## triclinic ZrTeO4F2 (P1)
r2SCAN results
shear elastic modulus: 51 GPa
tensile modulus: 104 GPa

## Co5Al3O12 (Pc)
r2SCAN+U results
shear elastic modulus: 169 GPa
tensile modulus: 418 GPa

## cubic GaIn2NaF6 (Fm-3m)
PBE results
shear elastic modulus: 11.2 GPa
tensile modulus: 31 GPa

## orthorhombic CoRe (Pmma)
PBE results
shear elastic modulus: 161 GPa
tensile modulus: 414 GPa